Calculated properties

rhombohedral W3Ti (R-3m, #166)
functional: LDA (VWN)
electronic DOS in a window of about ±0.2 eV centered on the Fermi energy: 0.839 states/eV per atom
mean Fermi velocity ⟨vF⟩: 5.008 10⁵ m/s

orthorhombic TaW7 (Cmmm, #65)
functional: optB88-vdW
electronic DOS in a window of about ±0.2 eV centered on the Fermi energy: 0.414 states/eV per atom

cubic NiIn2 (Fm-3m, #225)
functional: LDA
electronic DOS in a window of about ±0.2 eV centered on the Fermi energy: 0.418 states/eV per atom
mean Fermi velocity ⟨vF⟩: 10.12 10⁵ m/s

tetragonal CaFe2PAs (I4mm, #107), -2% strain applied along the [100] axis
functional: GGA-PBEsol
electronic DOS in a window of about ±0.2 eV centered on the Fermi energy: 0.498 states/eV per atom
strain energy per atom: 4.238 meV/atom
uniaxial stress (+ tensile, − compressive): -4.274 GPa

orthorhombic TiCO4 (Cmmm, #65), cell parameters taken from TiSiO4
functional: GGA-PBE
electronic DOS in a window of about ±0.2 eV centered on the Fermi energy: 0.104 states/eV per atom

bcc Sr, +1.6% (001) biaxial strain, out-of-plane dimension fixed
functional: PBEsol+SOC
electronic DOS in a window of about ±0.2 eV centered on the Fermi energy: 1.212 states/eV per atom

tetragonal InSb2AlN4 (P-4m2, #115)
functional: r²SCAN
electronic DOS in a window of about ±0.2 eV centered on the Fermi energy: 0.324 states/eV per atom

tetragonal CaBe2Ge2 (P4/nmm, #129)
functional: WC
electronic DOS in a window of about ±0.2 eV centered on the Fermi energy: 0.133 states/eV per atom

tetragonal CsRb (P4/mmm, #123)
functional: SCAN
remark: doubtful: it relaxed to a cell whose proportions differ from the given one's by over 8%
electronic DOS in a window of about ±0.2 eV centered on the Fermi energy: 1.007 states/eV per atom
mean Fermi velocity ⟨vF⟩: 5.224 10⁵ m/s

cubic TaNbCo4 (F-43m, #216)
functional: GGA-PBEsol
electronic DOS in a window of about ±0.2 eV centered on the Fermi energy: 1.509 states/eV per atom
spin polarisation in the vicinity of the Fermi level: -7.76 %
maximum local spin moment: 0.192 Bohr magnetons

hexagonal CoSi (P63/mmc, #194)
functional: SCAN
electronic DOS in a window of about ±0.2 eV centered on the Fermi energy: 0.475 states/eV per atom
mean Fermi velocity ⟨vF⟩: 5.747 10⁵ m/s

Ge3C (P2/m)
functional: r²SCAN
electronic DOS in a window of about ±0.2 eV centered on the Fermi energy: 0.134 states/eV per atom

Mo2V2Se3Te5, nanosheet
functional: GGA-PBE
electronic DOS in a window of about ±0.2 eV centered on the Fermi energy: 0.497 states/eV per atom

orthorhombic AgNiAl2 (Pmm2, #25), under 16 GPa
functional: LDA
electronic DOS in a window of about ±0.2 eV centered on the Fermi energy: 0.359 states/eV per atom
mean Fermi velocity ⟨vF⟩: 6.730 10⁵ m/s

WTiO4 (I-4m2), +3% biaxial strain in the (001) plane, other dimensions held
functional: GGA-PBE
electronic DOS in a window of about ±0.2 eV centered on the Fermi energy: 0.487 states/eV per atom
strain energy per atom: 37.36 meV/atom
mean in-plane stress σ∥ (positive = tensile): 16.10 GPa

NiAgIr2 (P4mm)
functional: GGA-PBE
electronic DOS in a window of about ±0.2 eV centered on the Fermi energy: 1.090 states/eV per atom
mean Fermi velocity ⟨vF⟩: 2.875 10⁵ m/s
direction-averaged ωp: 4.784 eV
ωp (basal plane): 4.956 eV
c-axis unscreened plasma energy: 4.419 eV
⟨ρλ⟩ (orientational average): 7.659 10⁻¹⁶ Ω m²

WVS4, sheet, on the lattice of WMoS4
functional: GGA-PBE
electronic DOS in a window of about ±0.2 eV centered on the Fermi energy: 0.498 states/eV per atom

NiSi2 (Fm-3m), -1.6% biaxial strain in the (110) plane
functional: GGA-PBEsol
electronic DOS in a window of about ±0.2 eV centered on the Fermi energy: 0.294 states/eV per atom
mean Fermi velocity ⟨vF⟩: 6.401 10⁵ m/s
strain energy per atom: 5.324 meV/atom
mean in-plane stress σ∥ (positive = tensile): -4.179 GPa

orthorhombic Ag6ZnSn (Pmm2, #25), under 5 GPa
functional: PBE+D3
electronic DOS in a window of about ±0.2 eV centered on the Fermi energy: 0.319 states/eV per atom

cubic In (Im-3m, #229)
functional: GGA-PBE
electronic DOS in a window of about ±0.2 eV centered on the Fermi energy: 0.486 states/eV per atom
mean Fermi velocity ⟨vF⟩: 14.15 10⁵ m/s
c11: 33.60 GPa
c12: 34.13 GPa
c44: 8.97 GPa

monoclinic PtPd3SiGe3 (Pm, #6)
functional: SCAN
electronic DOS in a window of about ±0.2 eV centered on the Fermi energy: 0.279 states/eV per atom

hexagonal PtSSe (P-6m2, #187), cell parameters taken from MoSSe
functional: LDA
electronic DOS in a window of about ±0.2 eV centered on the Fermi energy: 0.731 states/eV per atom

tetragonal AuTlSe2 (I-4m2, #119), +0.5% (001) biaxial strain
functional: r²SCAN
electronic DOS in a window of about ±0.2 eV centered on the Fermi energy: 0.743 states/eV per atom
mean Fermi velocity ⟨vF⟩: 3.922 10⁵ m/s
strain energy per atom: 0.138 meV/atom
mean in-plane stress σ∥ (positive = tensile): 0.120 GPa

L12 SnNi3
functional: LAK
remark: doubtful
electronic DOS in a window of about ±0.2 eV centered on the Fermi energy: 0.537 states/eV per atom

PbSc2NbO6 (R32)
functional: GGA-PBEsol
electronic DOS in a window of about ±0.2 eV centered on the Fermi energy: 0.529 states/eV per atom

monoclinic AgCd2FeO4 (P2/m, #10)
functional: SCAN
electronic DOS in a window of about ±0.2 eV centered on the Fermi energy: 0.142 states/eV per atom
spin polarisation in the vicinity of the Fermi level: 9.00 %
maximum local spin moment: 4.003 Bohr magnetons

orthorhombic CoPtNi (Imm2, #44), +0.75% strain applied along the [100] axis
functional: GGA-PBEsol
electronic DOS in a window of about ±0.2 eV centered on the Fermi energy: 0.964 states/eV per atom
mean Fermi velocity ⟨vF⟩: 3.187 10⁵ m/s
spin polarisation in the vicinity of the Fermi level: -61.10 %
maximum local spin moment: 1.829 Bohr magnetons
strain energy per atom: 0.726 meV/atom
uniaxial stress (+ tensile, − compressive): 2.549 GPa

cubic LiRuCd2 (Fm-3m, #225), cell parameters taken from LiRuIn2
functional: GGA-PBE
remark: doubtful
electronic DOS in a window of about ±0.2 eV centered on the Fermi energy: 0.592 states/eV per atom

hexagonal HfTiN2 (P-6m2, #187)
functional: LDA
electronic DOS in a window of about ±0.2 eV centered on the Fermi energy: 0.267 states/eV per atom

B11 TiAg
functional: PW91
electronic DOS in a window of about ±0.2 eV centered on the Fermi energy: 0.469 states/eV per atom

orthorhombic NiSi (Pmmn, #59), -1.5% strain applied along the [001] axis
functional: r²SCAN
electronic DOS in a window of about ±0.2 eV centered on the Fermi energy: 0.254 states/eV per atom
mean Fermi velocity ⟨vF⟩: 6.112 10⁵ m/s
strain energy per atom: 3.131 meV/atom
uniaxial stress (+ tensile, − compressive): -6.043 GPa

orthorhombic CoPd3Fe2 (Amm2, #38)
functional: WC
electronic DOS in a window of about ±0.2 eV centered on the Fermi energy: 0.985 states/eV per atom
spin polarisation in the vicinity of the Fermi level: -71.64 %
maximum local spin moment: 2.875 Bohr magnetons